crystal & system & method & remark & interfacial Sc–Ta contact density (Sc in the film, Ta in the electrode) [per nm²] & minimum d(Sc–Ta) across the interface (film Sc, electrode Ta) [angstrom] & interatomic distance averaged over Sc(film)···Ta(electrode) contacts [angstrom] \\
\hline
wurtzite-type Al₀.₆₇Sc₀.₃₃N(0001) capacitor with C-terminated TaC(111) electrodes at zero bias & thickness: 8 cation planes, alloy ordering: zigzag chains of the minority cation, electrodes: B1 TaC strained to the film, model: abrupt, single-domain, interface: the one P points to & r2SCAN+rVV10 & not checked against measurements & 10.9 & 3.63 & 3.64 \\
wurtzite-type Al₀.₆₇Sc₀.₃₃N(0001) capacitor with Ta-terminated TaN(111) electrodes at zero bias & interface with P oriented away from the electrode, 8 cation planes in the film, ordered zigzag chains of minority cations, film's in-plane lattice imposed on NaCl-type TaN, abrupt monodomain model & r2SCAN+rVV10 & not checked against measurements; the electrode is strained by up to 5.4% & 10.9 & 3.06 & 3.12 \\
wurtzite-type Al₀.₇₅Sc₀.₂₅N(0001) capacitor with C-terminated TaC(111) electrodes at zero bias & thickness: 8 cation planes, alloy ordering: zigzag chains of the minority cation, electrodes: B1 TaC strained to the film, model: abrupt, single-domain, interface: the one P points to & r2SCAN+rVV10 & not checked against measurements & 8.4 & 3.60 & 3.61 \\